{"compound": "Ba2SiSe4", "space_group": "P2_1/m", "method": "r2SCANh", "volume [Å³/atom]": 30.8}